DFT results

[r2SCAN+rVV10//rev-vdW-DF2] an adlayer of N(CH3)3 on Al/Cu-terminated θ-CuAl2(101), 1.41 nm² cell (remark: not checked against measurements): mean energy of adsorption per adsorbed species at 0.7 nm⁻² (more negative = stronger binding, zero = unbound) = -1.25 eV, mean energy of adsorption per adsorbed species at 1.4 nm⁻² (more negative = stronger binding, zero = unbound) = -1.13 eV, mean energy of adsorption per adsorbed species at 2.1 nm⁻² (more negative = stronger binding, zero = unbound) = -0.97 eV, mean energy of adsorption per adsorbed species at 2.8 nm⁻² (more negative = stronger binding, zero = unbound) = -0.89 eV
[r2SCAN+rVV10//rev-vdW-DF2] C2H4 adsorbed on Ir(100), periodic surface cell of 1.19 square nanometres: mean energy of adsorption per adsorbed species at 5.9 nm⁻² (more negative = stronger binding, zero = unbound) = -1.65 eV, mean energy of adsorption per adsorbed species at 6.7 nm⁻² (more negative = stronger binding, zero = unbound) = -1.57 eV